First-principles data

monoclinic Y4Ni4Ga (C2/m); r²SCAN; mean distance from the Ni site to its first shell of neighbours: 2.721 Å
monoclinic NiTlSe (C2/m); r²SCAN; mean distance from the Ni site to its first shell of neighbours: 2.331 Å